Calculated properties

* Si(100)-(2×1), with one OH and one H on each dimer, and every OH on the same side of the row, band of the Si-O stretch of O bonded to Hf and Si (mixed with the Hf-O stretch of O bonded to Hf and Si; one mode per cell) at the reacting site after the step O-H* + Hf(NEtMe)4 → O-Hf(NEtMe)3* + HNEtMe, 1.2 nm² cell: r2SCAN+rVV10 (remark: the product may have lower forms) mean bond distance of the stretching bonds 1.638 Å, longitudinal Cartesian force constant between the bonded atoms 24.5 eV/Å², assigned motion's contribution to the vibrational band 55 %
* bare α-quartz SiO2(0001), closed by siloxane bridges, band of the antisymmetric Si-O stretch of O bonded to Hf and two Si (the lower in wavenumber of 2 such; one mode per cell) at the reacting site after the step HfCl4 → HfCl3* + Cl*, 1.4 nm² cell: rev-vdW-DF2 (remark: the product may have lower forms) mean bond distance of the stretching bonds 1.643 Å